With DFT (PBEsol), we obtain for LaAl2Ga2 [P-3m1] a resistivity times mean free path, ρλ (along c) of 14.07 10⁻¹⁶ Ω m². Calculations on Ti2NbCN2 [I4mm] with r2SCAN+SOC yield a resistivity times mean free path, ρλ (along c) of 16.31 10⁻¹⁶ Ω m². Calculations on rock-salt HfC [Fm-3m] (+1.5% uniaxial strain along [001]) with DFT (PBE) yield a resistivity times mean free path, ρλ (along c) of 26.45 10⁻¹⁶ Ω m², an energy relative to the unstrained cell of 3.843 meV/atom and a uniaxial stress, positive in tension of 6.480 GPa. Calculations on hexagonal WC [P-6m2] with DFT (PBEsol) yield a resistivity times mean free path, ρλ (along c) of 27.75 10⁻¹⁶ Ω m². With DFT (PBEsol), we obtain for Si2N [P42/mnm] a resistivity times mean free path, ρλ (along c) of 10.77 10⁻¹⁶ Ω m². With DFT (PBEsol), we obtain for NbWGe4 [P4/mmm] (on the lattice of VWGe4) a resistivity times mean free path, ρλ (along c) of 42.62 10⁻¹⁶ Ω m². With DFT (PBEsol), we obtain for YPd2Si2 [I4/mmm] a resistivity times mean free path, ρλ (along c) of 7.502 10⁻¹⁶ Ω m². Calculations on rutile-type RhO2 with DFT (PBEsol) yield a resistivity times mean free path, ρλ (along c) of 11.83 10⁻¹⁶ Ω m².